Crystal & Space group & Method & States at the Fermi level [per eV per atom] \\
\hline
Y₂Mn₃RuGe₄ & P-4m2 & r²SCAN & 0.31 \\
Ca₁₂Cu₅In & Immm & r²SCAN & 0.70 \\
Ni₅RhCu₂ & Immm & r²SCAN & 0.96 \\
CoPdPt & Cmcm & r²SCAN & 0.67 \\
Sc₄Zn₂Ga₅ & P2/m & r²SCAN & 0.64 \\
La3MgAl8 & R3m & r²SCAN & 0.68 \\
SrRh2GeAs & I4mm & r²SCAN & 0.52 \\
Sc₃MnPd₁₂ & P4/mmm & r²SCAN & 0.71 \\
tetragonal Nb₅Ge₃ & - & r²SCAN & 0.45 \\
BaSrCuGe₃ & Fmmm & r²SCAN & 0.18 \\
Na₃Cu₄S₄ & Pbam & r²SCAN & 0.29 \\
Zr₆Pd₂O & P2₁/c & r²SCAN & 0.68 \\